Relaxed structures from a DFT study of CoCp(CO)2 adsorbed on fluorinated anatase TiO2(101), with 5.2 terminal F and 5.2 bridging F per nm²

They can include metastable forms and reference structures, such as a clean host or a free molecule. Learned potentials proposed many of the starting structures, and made any amorphous part.

A slab (C7CoF24H5O86Ti48), relaxed in r2SCAN+rVV10 with the first 42 atoms held:
171
Lattice="11.3252 0 0 0 10.2475 0 0 0 36" pbc="T T F"
F 3.767 3.546 5.002
F 7.538 3.544 5.002
F 11.314 3.545 5
F 1.879 8.669 5.002
F 5.65 8.667 5.001
F 9.429 8.669 5.001
F 3.764 1.224 6.089
F 7.542 1.224 6.09
F 11.317 1.224 6.089
F 1.877 6.347 6.089
F 5.652 6.347 6.089
F 9.429 6.348 6.089
Ti 3.766 3.128 6.697
Ti 7.542 3.128 6.697
Ti 11.317 3.127 6.695
Ti 1.878 8.25 6.697
Ti 5.652 8.25 6.696
Ti 9.428 8.251 6.696
O 1.878 3.411 6.979
O 5.653 3.412 6.982
O 9.428 3.411 6.98
O 3.765 8.535 6.982
O 7.541 8.535 6.98
O 11.316 8.536 6.98
O 3.765 4.921 7.495
O 7.541 4.921 7.494
O 11.316 4.92 7.494
O 1.878 10.044 7.495
O 5.653 10.044 7.493
O 9.428 10.045 7.494
Ti 3.766 0.142 7.724
Ti 7.541 0.141 7.724
Ti 11.317 0.142 7.724
Ti 1.879 5.265 7.725
Ti 5.654 5.265 7.725
Ti 9.43 5.266 7.725
O 3.767 1.957 8.402
O 7.542 1.957 8.403
O 11.316 1.958 8.403
O 1.879 7.081 8.402
O 5.655 7.081 8.403
O 9.43 7.081 8.403
O 1.877 4.924 9.57
O 5.653 4.924 9.57
O 9.429 4.924 9.571
O 3.766 10.048 9.569
O 7.541 10.048 9.57
O 11.316 10.049 9.57
Ti 3.765 1.678 10.264
Ti 7.541 1.678 10.265
Ti 11.316 1.677 10.265
Ti 1.878 6.801 10.265
Ti 5.654 6.801 10.265
Ti 9.429 6.8 10.266
O 1.878 2.023 10.465
O 5.653 2.023 10.465
O 9.428 2.023 10.466
O 3.766 7.146 10.465
O 7.542 7.146 10.466
O 11.316 7.146 10.466
O 3.765 3.508 11.035
O 7.541 3.507 11.035
O 11.316 3.507 11.036
O 1.878 8.631 11.033
O 5.654 8.631 11.033
O 9.429 8.631 11.035
Ti 1.878 3.857 11.218
Ti 5.653 3.857 11.216
Ti 9.428 3.857 11.219
Ti 3.766 8.98 11.214
Ti 7.542 8.981 11.216
Ti 11.316 8.981 11.218
O 3.764 0.59 11.907
O 7.541 0.59 11.909
O 11.315 0.59 11.909
O 1.878 5.714 11.909
O 5.655 5.714 11.91
O 9.429 5.713 11.911
O 1.877 3.556 13.103
O 5.653 3.555 13.101
O 9.427 3.555 13.104
O 3.767 8.679 13.098
O 7.54 8.68 13.102
O 11.317 8.68 13.102
Ti 3.764 0.292 13.77
Ti 7.54 0.29 13.773
Ti 11.315 0.287 13.774
Ti 1.877 5.412 13.775
Ti 5.654 5.413 13.775
Ti 9.429 5.41 13.776
O 1.877 0.642 13.974
O 5.652 0.642 13.971
O 9.427 0.641 13.975
O 3.766 5.765 13.973
O 7.542 5.764 13.978
O 11.316 5.763 13.976
O 9.428 7.245 14.55
O 3.764 2.121 14.553
O 7.54 2.121 14.553
O 11.314 2.122 14.553
O 1.878 7.245 14.551
O 5.654 7.245 14.553
Ti 1.876 2.465 14.742
Ti 5.652 2.465 14.737
Ti 9.428 2.463 14.744
Ti 3.766 7.587 14.734
Ti 7.543 7.589 14.738
Ti 11.316 7.587 14.744
O 5.652 4.349 15.434
O 9.431 4.348 15.44
O 1.879 4.352 15.438
O 3.764 9.475 15.426
O 7.539 9.476 15.436
O 11.312 9.474 15.436
O 1.87 2.196 16.62
O 5.656 2.195 16.619
O 9.427 2.191 16.625
O 3.764 7.322 16.618
O 7.549 7.321 16.621
O 11.313 7.317 16.62
Ti 3.761 9.169 17.248
Ti 1.873 4.031 17.262
Ti 5.655 4.04 17.261
Ti 9.433 4.028 17.265
Ti 7.539 9.163 17.26
Ti 11.315 9.153 17.26
O 3.764 4.371 17.519
O 7.545 4.373 17.513
O 11.316 4.371 17.52
O 1.874 9.499 17.505
O 5.65 9.502 17.509
O 9.426 9.495 17.519
O 3.76 0.765 18.016
O 11.315 0.757 18.05
O 1.879 5.881 18.046
O 5.656 5.887 18.016
O 7.538 0.755 18.058
O 9.43 5.882 18.05
Ti 1.875 1.042 18.317
Ti 9.431 1.04 18.321
Ti 5.648 1.051 18.296
Ti 3.762 6.168 18.293
Ti 7.543 6.168 18.298
Ti 11.314 6.167 18.333
F 1.878 2.941 18.922
F 9.426 2.938 18.925
F 5.661 2.953 18.915
F 0.006 8.066 18.919
F 3.755 8.086 18.91
F 7.517 8.074 18.918
F 1.912 0.612 20.022
F 5.594 0.645 20.016
F 9.434 0.607 20.03
F -0.001 5.736 20.031
F 3.816 5.801 20.017
F 7.513 5.767 20.019
H 4.63 8.304 20.934
O 9.481 7.978 21.3
C 8.504 8.421 21.69
H 6.239 6.39 21.918
C 5.096 8.302 21.905
C 7.48 0.493 22.272
O 7.747 1.603 22.288
Co 7.008 9.064 22.314
C 5.951 7.297 22.427
H 4.52 0.037 22.736
C 5.047 9.35 22.858
C 6.37 7.691 23.746
C 5.812 8.956 24.013
H 7.03 7.133 24.391
H 5.964 9.549 24.901

A slab (C7CoF24H5O86Ti48), relaxed in r2SCAN+rVV10 with the first 42 atoms held:
171
Lattice="11.3252 0 0 0 10.2475 0 0 0 36" pbc="T T F"
F 3.767 3.546 5.002
F 7.538 3.544 5.002
F 11.314 3.545 5
F 1.879 8.669 5.002
F 5.65 8.667 5.001
F 9.429 8.669 5.001
F 3.764 1.224 6.089
F 7.542 1.224 6.09
F 11.317 1.224 6.089
F 1.877 6.347 6.089
F 5.652 6.347 6.089
F 9.429 6.348 6.089
Ti 3.766 3.128 6.697
Ti 7.542 3.128 6.697
Ti 11.317 3.127 6.695
Ti 1.878 8.25 6.697
Ti 5.652 8.25 6.696
Ti 9.428 8.251 6.696
O 1.878 3.411 6.979
O 5.653 3.412 6.982
O 9.428 3.411 6.98
O 3.765 8.535 6.982
O 7.541 8.535 6.98
O 11.316 8.536 6.98
O 3.765 4.921 7.495
O 7.541 4.921 7.494
O 11.316 4.92 7.494
O 1.878 10.044 7.495
O 5.653 10.044 7.493
O 9.428 10.045 7.494
Ti 3.766 0.142 7.724
Ti 7.541 0.141 7.724
Ti 11.317 0.142 7.724
Ti 1.879 5.265 7.725
Ti 5.654 5.265 7.725
Ti 9.43 5.266 7.725
O 3.767 1.957 8.402
O 7.542 1.957 8.403
O 11.316 1.958 8.403
O 1.879 7.081 8.402
O 5.655 7.081 8.403
O 9.43 7.081 8.403
O 1.878 4.924 9.57
O 5.653 4.924 9.571
O 9.428 4.924 9.57
O 3.766 10.048 9.57
O 7.54 10.048 9.57
O 11.316 10.048 9.569
Ti 3.766 1.678 10.265
Ti 7.54 1.677 10.265
Ti 11.315 1.679 10.264
Ti 1.879 6.801 10.265
Ti 5.654 6.8 10.266
Ti 9.428 6.8 10.266
O 1.878 2.023 10.465
O 5.653 2.023 10.465
O 9.428 2.023 10.466
O 3.766 7.146 10.465
O 7.541 7.145 10.466
O 11.316 7.145 10.465
O 3.765 3.507 11.035
O 7.54 3.507 11.035
O 11.316 3.507 11.035
O 1.879 8.631 11.032
O 5.653 8.63 11.035
O 9.428 8.631 11.033
Ti 1.878 3.857 11.216
Ti 5.653 3.857 11.219
Ti 9.427 3.857 11.218
Ti 3.766 8.981 11.216
Ti 7.541 8.981 11.218
Ti 11.316 8.98 11.214
O 3.766 0.59 11.909
O 7.539 0.59 11.909
O 11.314 0.59 11.907
O 1.88 5.714 11.909
O 5.653 5.713 11.911
O 9.428 5.713 11.91
O 1.878 3.555 13.101
O 5.652 3.555 13.104
O 9.427 3.556 13.103
O 3.764 8.68 13.102
O 7.541 8.68 13.102
O 11.316 8.679 13.098
Ti 3.765 0.29 13.773
Ti 7.539 0.287 13.774
Ti 11.314 0.291 13.77
Ti 1.879 5.412 13.775
Ti 5.654 5.41 13.776
Ti 9.426 5.411 13.775
O 1.877 0.642 13.971
O 5.652 0.64 13.975
O 9.426 0.641 13.973
O 3.766 5.763 13.978
O 7.54 5.762 13.976
O 11.316 5.764 13.973
O 5.652 7.245 14.549
O 3.765 2.121 14.553
O 7.539 2.121 14.553
O 11.314 2.121 14.553
O 1.879 7.245 14.553
O 9.427 7.245 14.55
Ti 1.876 2.465 14.738
Ti 5.652 2.463 14.743
Ti 9.425 2.464 14.742
Ti 3.767 7.589 14.738
Ti 7.54 7.587 14.744
Ti 11.315 7.587 14.734
O 1.876 4.349 15.434
O 5.655 4.348 15.44
O 9.428 4.351 15.438
O 3.764 9.476 15.436
O 7.537 9.474 15.436
O 11.314 9.474 15.426
O 1.88 2.194 16.619
O 5.651 2.19 16.625
O 9.42 2.196 16.62
O 3.773 7.321 16.622
O 7.537 7.317 16.62
O 11.313 7.321 16.617
Ti 11.31 9.169 17.249
Ti 1.879 4.04 17.261
Ti 5.657 4.028 17.265
Ti 9.422 4.03 17.262
Ti 3.763 9.163 17.26
Ti 7.539 9.152 17.26
O 3.768 4.373 17.513
O 7.539 4.37 17.52
O 11.313 4.37 17.518
O 1.874 9.501 17.509
O 5.651 9.494 17.519
O 9.424 9.498 17.506
O 7.539 0.756 18.049
O 11.31 0.765 18.015
O 1.879 5.886 18.016
O 9.427 5.881 18.044
O 3.763 0.755 18.059
O 5.653 5.881 18.05
Ti 5.656 1.04 18.321
Ti 9.425 1.042 18.317
Ti 1.873 1.05 18.296
Ti 3.767 6.168 18.298
Ti 7.538 6.166 18.333
Ti 11.31 6.167 18.292
F 5.649 2.939 18.925
F 9.427 2.94 18.921
F 1.884 2.952 18.916
F 3.742 8.074 18.918
F 7.556 8.065 18.919
F 11.306 8.085 18.91
F 1.818 0.642 20.016
F 5.66 0.609 20.03
F 9.461 0.612 20.022
F 7.549 5.735 20.03
F 0.037 5.797 20.016
F 3.738 5.769 20.02
H 0.928 8.207 20.911
O 5.731 7.988 21.304
C 4.753 8.429 21.696
C 1.371 8.248 21.892
H 2.556 6.364 21.994
C 3.713 0.496 22.274
O 3.972 1.609 22.287
Co 3.254 9.064 22.319
C 2.236 7.28 22.467
H 0.73 10.241 22.645
C 1.273 9.323 22.809
C 2.613 7.724 23.782
C 2.022 8.984 23.992
H 3.269 7.203 24.461
H 2.139 9.61 24.863

A slab (C7CoF24H5O86Ti48), relaxed in r2SCAN+rVV10 with the first 42 atoms held:
171
Lattice="11.3252 0 0 0 10.2475 0 0 0 36" pbc="T T F"
F 3.767 3.546 5.002
F 7.538 3.544 5.002
F 11.314 3.545 5
F 1.879 8.669 5.002
F 5.65 8.667 5.001
F 9.429 8.669 5.001
F 3.764 1.224 6.089
F 7.542 1.224 6.09
F 11.317 1.224 6.089
F 1.877 6.347 6.089
F 5.652 6.347 6.089
F 9.429 6.348 6.089
Ti 3.766 3.128 6.697
Ti 7.542 3.128 6.697
Ti 11.317 3.127 6.695
Ti 1.878 8.25 6.697
Ti 5.652 8.25 6.696
Ti 9.428 8.251 6.696
O 1.878 3.411 6.979
O 5.653 3.412 6.982
O 9.428 3.411 6.98
O 3.765 8.535 6.982
O 7.541 8.535 6.98
O 11.316 8.536 6.98
O 3.765 4.921 7.495
O 7.541 4.921 7.494
O 11.316 4.92 7.494
O 1.878 10.044 7.495
O 5.653 10.044 7.493
O 9.428 10.045 7.494
Ti 3.766 0.142 7.724
Ti 7.541 0.141 7.724
Ti 11.317 0.142 7.724
Ti 1.879 5.265 7.725
Ti 5.654 5.265 7.725
Ti 9.43 5.266 7.725
O 3.767 1.957 8.402
O 7.542 1.957 8.403
O 11.316 1.958 8.403
O 1.879 7.081 8.402
O 5.655 7.081 8.403
O 9.43 7.081 8.403
O 1.878 4.924 9.57
O 5.654 4.924 9.57
O 9.429 4.924 9.57
O 3.766 10.048 9.569
O 7.54 10.048 9.57
O 11.316 10.048 9.57
Ti 3.766 1.678 10.265
Ti 7.542 1.678 10.265
Ti 11.316 1.677 10.265
Ti 1.878 6.801 10.265
Ti 5.654 6.801 10.265
Ti 9.429 6.8 10.266
O 1.879 2.023 10.465
O 5.654 2.023 10.466
O 9.429 2.022 10.466
O 3.766 7.146 10.465
O 7.542 7.146 10.466
O 11.316 7.146 10.466
O 3.766 3.508 11.034
O 7.541 3.507 11.034
O 11.316 3.507 11.035
O 1.878 8.631 11.033
O 5.654 8.631 11.033
O 9.429 8.631 11.034
Ti 1.878 3.857 11.218
Ti 5.654 3.857 11.217
Ti 9.429 3.857 11.219
Ti 3.766 8.98 11.215
Ti 7.542 8.981 11.216
Ti 11.316 8.981 11.218
O 3.766 0.59 11.908
O 7.542 0.59 11.909
O 11.316 0.59 11.909
O 1.878 5.714 11.909
O 5.654 5.714 11.909
O 9.429 5.713 11.91
O 1.879 3.556 13.102
O 5.654 3.556 13.101
O 9.429 3.555 13.104
O 3.767 8.679 13.099
O 7.54 8.679 13.102
O 11.316 8.68 13.102
Ti 3.766 0.291 13.771
Ti 7.542 0.29 13.773
Ti 11.316 0.287 13.774
Ti 1.877 5.411 13.775
Ti 5.654 5.413 13.775
Ti 9.429 5.41 13.776
O 1.879 0.641 13.973
O 5.654 0.642 13.973
O 9.429 0.641 13.975
O 3.766 5.764 13.974
O 7.541 5.764 13.976
O 11.316 5.762 13.976
O 1.878 7.245 14.55
O 9.428 7.246 14.547
O 3.767 2.121 14.552
O 7.542 2.121 14.552
O 11.316 2.122 14.551
O 5.654 7.245 14.554
Ti 1.878 2.463 14.742
Ti 5.654 2.465 14.738
Ti 9.43 2.464 14.743
Ti 3.765 7.588 14.735
Ti 7.543 7.589 14.738
Ti 11.315 7.587 14.745
O 1.877 4.35 15.435
O 9.428 4.349 15.439
O 5.654 4.35 15.434
O 3.767 9.475 15.429
O 7.544 9.475 15.435
O 11.316 9.474 15.436
O 1.874 2.194 16.619
O 5.658 2.196 16.618
O 9.431 2.192 16.624
O 3.761 7.321 16.617
O 7.551 7.32 16.622
O 11.309 7.317 16.618
Ti 1.872 4.03 17.26
Ti 5.654 4.04 17.261
Ti 9.432 4.03 17.265
Ti 3.765 9.165 17.253
Ti 7.544 9.164 17.259
Ti 11.319 9.153 17.261
O 3.764 4.37 17.512
O 7.543 4.374 17.517
O 11.314 4.37 17.518
O 1.88 9.498 17.509
O 5.654 9.502 17.505
O 9.431 9.492 17.524
O 3.766 0.764 18.022
O 7.543 0.757 18.048
O 1.876 5.881 18.036
O 5.653 5.886 18.021
O 11.319 0.756 18.05
O 9.429 5.882 18.053
Ti 1.88 1.042 18.319
Ti 5.654 1.05 18.296
Ti 9.435 1.041 18.321
Ti 3.757 6.165 18.293
Ti 7.542 6.169 18.299
Ti 11.314 6.166 18.332
F 1.878 2.942 18.919
F 9.426 2.941 18.923
F 5.656 2.951 18.915
F 0.023 8.064 18.916
F 3.777 8.078 18.913
F 7.514 8.078 18.916
F 1.913 0.616 20.024
F 5.622 0.638 20.014
F 9.429 0.619 20.031
F 0.003 5.732 20.029
F 3.789 5.775 20.01
F 7.509 5.785 20.024
H 5.293 7.744 20.737
O 9.567 8.037 21.212
C 8.623 8.442 21.713
C 5.502 7.944 21.773
H 4.508 9.9 22.115
O 7.691 1.581 22.315
C 7.508 0.455 22.373
H 6.801 6.227 22.362
Co 7.158 8.998 22.47
C 5.084 9.075 22.503
C 6.306 7.143 22.644
C 5.61 8.966 23.839
C 6.339 7.759 23.933
H 5.478 9.693 24.625
H 6.872 7.396 24.797

A slab (C7CoF24H5O86Ti48), relaxed in r2SCAN+rVV10 with the first 42 atoms held:
171
Lattice="11.3252 0 0 0 10.2475 0 0 0 36" pbc="T T F"
F 3.767 3.546 5.002
F 7.538 3.544 5.002
F 11.314 3.545 5
F 1.879 8.669 5.002
F 5.65 8.667 5.001
F 9.429 8.669 5.001
F 3.764 1.224 6.089
F 7.542 1.224 6.09
F 11.317 1.224 6.089
F 1.877 6.347 6.089
F 5.652 6.347 6.089
F 9.429 6.348 6.089
Ti 3.766 3.128 6.697
Ti 7.542 3.128 6.697
Ti 11.317 3.127 6.695
Ti 1.878 8.25 6.697
Ti 5.652 8.25 6.696
Ti 9.428 8.251 6.696
O 1.878 3.411 6.979
O 5.653 3.412 6.982
O 9.428 3.411 6.98
O 3.765 8.535 6.982
O 7.541 8.535 6.98
O 11.316 8.536 6.98
O 3.765 4.921 7.495
O 7.541 4.921 7.494
O 11.316 4.92 7.494
O 1.878 10.044 7.495
O 5.653 10.044 7.493
O 9.428 10.045 7.494
Ti 3.766 0.142 7.724
Ti 7.541 0.141 7.724
Ti 11.317 0.142 7.724
Ti 1.879 5.265 7.725
Ti 5.654 5.265 7.725
Ti 9.43 5.266 7.725
O 3.767 1.957 8.402
O 7.542 1.957 8.403
O 11.316 1.958 8.403
O 1.879 7.081 8.402
O 5.655 7.081 8.403
O 9.43 7.081 8.403
O 1.879 4.924 9.57
O 5.653 4.924 9.57
O 9.429 4.924 9.569
O 3.767 10.048 9.57
O 7.541 10.047 9.57
O 11.317 10.048 9.57
Ti 3.766 1.676 10.265
Ti 7.541 1.677 10.265
Ti 11.317 1.677 10.265
Ti 1.879 6.801 10.265
Ti 5.654 6.801 10.265
Ti 9.43 6.802 10.265
O 1.879 2.022 10.465
O 5.654 2.022 10.466
O 9.429 2.021 10.466
O 3.767 7.146 10.465
O 7.542 7.146 10.465
O 11.317 7.147 10.465
O 3.767 3.507 11.034
O 7.541 3.507 11.032
O 11.317 3.507 11.033
O 1.88 8.631 11.035
O 5.654 8.631 11.035
O 9.43 8.631 11.035
Ti 1.879 3.857 11.218
Ti 5.654 3.857 11.216
Ti 9.429 3.855 11.214
Ti 3.767 8.981 11.218
Ti 7.542 8.981 11.216
Ti 11.318 8.981 11.218
O 3.767 0.589 11.911
O 7.54 0.59 11.909
O 11.318 0.59 11.91
O 1.881 5.713 11.909
O 5.654 5.713 11.909
O 9.431 5.713 11.907
O 1.878 3.556 13.102
O 5.655 3.556 13.102
O 9.428 3.555 13.098
O 3.768 8.678 13.104
O 7.542 8.679 13.101
O 11.318 8.68 13.103
Ti 3.766 0.285 13.776
Ti 7.541 0.288 13.774
Ti 11.318 0.287 13.775
Ti 1.88 5.411 13.774
Ti 5.655 5.413 13.773
Ti 9.431 5.415 13.77
O 1.879 0.638 13.977
O 5.653 0.639 13.978
O 9.429 0.64 13.973
O 3.768 5.764 13.974
O 7.543 5.766 13.971
O 11.319 5.765 13.973
O 3.767 2.121 14.549
O 7.541 2.12 14.552
O 11.317 2.121 14.55
O 1.881 7.245 14.552
O 5.655 7.245 14.553
O 9.431 7.244 14.553
Ti 1.879 2.463 14.744
Ti 5.652 2.465 14.737
Ti 9.429 2.463 14.734
Ti 3.767 7.587 14.743
Ti 7.543 7.588 14.737
Ti 11.319 7.588 14.742
O 1.884 4.35 15.436
O 5.656 4.352 15.435
O 9.431 4.35 15.426
O 3.764 9.471 15.439
O 7.544 9.472 15.433
O 11.316 9.475 15.438
O 1.882 2.193 16.62
O 5.646 2.196 16.62
O 9.431 2.197 16.617
O 0 7.319 16.62
O 3.768 7.313 16.625
O 7.54 7.318 16.619
Ti 9.435 4.045 17.248
Ti 1.881 4.028 17.26
Ti 5.657 4.038 17.259
Ti 3.761 9.15 17.264
Ti 7.54 9.163 17.26
Ti 11.322 9.154 17.262
O 3.769 4.37 17.52
O 7.545 4.377 17.508
O 11.322 4.374 17.505
O 1.879 9.493 17.52
O 5.65 9.495 17.511
O 9.431 9.493 17.519
O 3.765 0.757 18.049
O 7.54 0.762 18.015
O 11.316 0.757 18.045
O 9.435 5.888 18.015
O 1.881 5.879 18.051
O 5.657 5.878 18.057
Ti 1.88 1.042 18.333
Ti 5.651 1.042 18.296
Ti 9.433 1.043 18.293
Ti 3.765 6.162 18.322
Ti 7.547 6.174 18.296
Ti 11.32 6.165 18.317
F 1.863 2.941 18.919
F 5.68 2.947 18.916
F 9.442 2.961 18.909
F 3.77 8.061 18.925
F 7.534 8.076 18.915
F 11.317 8.063 18.922
F 1.87 0.611 20.031
F 5.679 0.637 20.016
F 9.379 0.676 20.017
F 3.764 5.729 20.03
F 11.283 5.734 20.021
F 7.601 5.768 20.016
H 8.628 3.237 20.956
O 3.734 2.833 21.292
C 4.714 3.271 21.683
H 7.036 1.262 21.84
C 8.142 3.194 21.916
Co 6.209 3.91 22.31
C 5.728 5.584 22.284
O 5.453 6.693 22.312
C 7.295 2.157 22.384
H 8.665 5.156 22.827
C 8.152 4.21 22.905
C 6.841 2.499 23.707
C 7.371 3.763 24.03
H 6.177 1.907 24.316
H 7.19 4.32 24.935

A slab (C7CoF24H5O86Ti48), relaxed in r2SCAN+rVV10 with the first 42 atoms held:
171
Lattice="11.3252 0 0 0 10.2475 0 0 0 36" pbc="T T F"
F 3.767 3.546 5.002
F 7.538 3.544 5.002
F 11.314 3.545 5
F 1.879 8.669 5.002
F 5.65 8.667 5.001
F 9.429 8.669 5.001
F 3.764 1.224 6.089
F 7.542 1.224 6.09
F 11.317 1.224 6.089
F 1.877 6.347 6.089
F 5.652 6.347 6.089
F 9.429 6.348 6.089
Ti 3.766 3.128 6.697
Ti 7.542 3.128 6.697
Ti 11.317 3.127 6.695
Ti 1.878 8.25 6.697
Ti 5.652 8.25 6.696
Ti 9.428 8.251 6.696
O 1.878 3.411 6.979
O 5.653 3.412 6.982
O 9.428 3.411 6.98
O 3.765 8.535 6.982
O 7.541 8.535 6.98
O 11.316 8.536 6.98
O 3.765 4.921 7.495
O 7.541 4.921 7.494
O 11.316 4.92 7.494
O 1.878 10.044 7.495
O 5.653 10.044 7.493
O 9.428 10.045 7.494
Ti 3.766 0.142 7.724
Ti 7.541 0.141 7.724
Ti 11.317 0.142 7.724
Ti 1.879 5.265 7.725
Ti 5.654 5.265 7.725
Ti 9.43 5.266 7.725
O 3.767 1.957 8.402
O 7.542 1.957 8.403
O 11.316 1.958 8.403
O 1.879 7.081 8.402
O 5.655 7.081 8.403
O 9.43 7.081 8.403
O 1.878 4.924 9.571
O 5.653 4.924 9.57
O 9.429 4.924 9.57
O 3.766 10.048 9.57
O 7.54 10.048 9.569
O 11.316 10.049 9.57
Ti 3.766 1.678 10.265
Ti 7.542 1.678 10.264
Ti 11.316 1.677 10.265
Ti 1.878 6.8 10.265
Ti 5.653 6.801 10.265
Ti 9.43 6.801 10.266
O 1.879 2.023 10.465
O 5.654 2.023 10.465
O 9.429 2.023 10.466
O 3.766 7.146 10.465
O 7.541 7.145 10.465
O 11.317 7.146 10.466
O 3.766 3.507 11.034
O 7.541 3.508 11.035
O 11.317 3.507 11.036
O 1.879 8.631 11.034
O 5.653 8.631 11.033
O 9.429 8.631 11.033
Ti 1.878 3.857 11.219
Ti 5.654 3.857 11.216
Ti 9.429 3.857 11.218
Ti 3.765 8.981 11.216
Ti 7.541 8.98 11.214
Ti 11.316 8.981 11.218
O 3.766 0.59 11.908
O 7.543 0.59 11.907
O 11.317 0.59 11.909
O 1.879 5.713 11.911
O 5.652 5.714 11.91
O 9.429 5.714 11.91
O 1.88 3.555 13.104
O 5.653 3.556 13.101
O 9.429 3.556 13.103
O 3.767 8.68 13.102
O 7.54 8.679 13.099
O 11.315 8.68 13.102
Ti 3.766 0.291 13.773
Ti 7.542 0.292 13.77
Ti 11.317 0.288 13.774
Ti 1.877 5.41 13.776
Ti 5.652 5.413 13.774
Ti 9.43 5.412 13.775
O 1.879 0.641 13.974
O 5.654 0.643 13.971
O 9.43 0.642 13.974
O 3.765 5.764 13.978
O 7.54 5.765 13.973
O 11.316 5.763 13.976
O 1.878 7.246 14.549
O 3.766 2.122 14.553
O 7.542 2.121 14.553
O 11.317 2.122 14.553
O 5.652 7.245 14.553
O 9.428 7.246 14.551
Ti 1.878 2.464 14.743
Ti 5.655 2.466 14.737
Ti 9.431 2.465 14.742
Ti 3.763 7.59 14.737
Ti 7.541 7.588 14.734
Ti 11.316 7.588 14.744
O 1.875 4.348 15.439
O 5.655 4.35 15.434
O 9.427 4.352 15.438
O 3.767 9.477 15.435
O 7.542 9.475 15.426
O 11.32 9.474 15.436
O 1.879 2.191 16.625
O 5.651 2.195 16.619
O 9.436 2.196 16.621
O 3.757 7.322 16.62
O 7.542 7.322 16.618
O 11.318 7.318 16.62
Ti 7.545 9.17 17.248
Ti 1.872 4.029 17.265
Ti 5.651 4.041 17.261
Ti 9.432 4.031 17.263
Ti 3.768 9.164 17.259
Ti 11.316 9.153 17.26
O 3.761 4.373 17.511
O 7.542 4.371 17.52
O 11.315 4.371 17.52
O 1.88 9.495 17.519
O 5.656 9.503 17.508
O 9.432 9.499 17.505
O 7.546 0.765 18.017
O 1.876 5.882 18.049
O 5.65 5.887 18.016
O 9.427 5.882 18.046
O 3.768 0.756 18.058
O 11.316 0.757 18.05
Ti 1.875 1.04 18.321
Ti 9.431 1.042 18.318
Ti 5.657 1.052 18.296
Ti 3.762 6.168 18.296
Ti 7.544 6.169 18.294
Ti 11.316 6.167 18.333
F 1.88 2.939 18.925
F 9.428 2.941 18.922
F 5.645 2.954 18.915
F 3.791 8.074 18.916
F 7.55 8.087 18.91
F 11.299 8.066 18.919
F 1.872 0.608 20.03
F 5.71 0.647 20.017
F 9.394 0.611 20.022
F 11.307 5.736 20.031
F 3.789 5.765 20.017
F 7.489 5.803 20.018
H 6.733 8.4 20.963
O 1.832 7.971 21.287
C 2.81 8.413 21.678
H 5.143 6.413 21.825
C 6.241 8.348 21.92
C 3.823 0.482 22.278
O 3.549 1.591 22.303
Co 4.303 9.056 22.308
C 5.396 7.306 22.376
H 6.75 0.059 22.848
C 6.24 9.358 22.916
C 4.933 7.638 23.698
C 5.455 8.9 24.033
H 4.266 7.039 24.299
H 5.267 9.451 24.941
